Simulation summary

Task: estimate the PET-OMat-S (machine-learned potential) result for Zn4SeTe3 [Cmmm].
Answer: bulk modulus 51 GPa

Q: What does r2SCAN give for ordered Sn₀.₂₅Ge₀.₁₂₅Si₀.₆₂₅ [Pm, No. 6]?
A: The volume is 23.9 Å³ per atom.

Task: estimate the r²SCANh result for potassium sulfhydrate [Cmcm, No. 63].
Answer: calculated smallest direct gap 4.323 eV

Task: estimate the Stillinger-Weber (force field) result for Cd₄Hg₃S₆Se [R3m, No. 160].
Answer: elastic constant C44 28.53 GPa, Poisson's ratio (Hill average) 0.279, longitudinal speed of sound in a polycrystal 4.105 km/s, transverse speed of sound in a polycrystal 2.271 km/s and elastic Debye temperature 256.4 K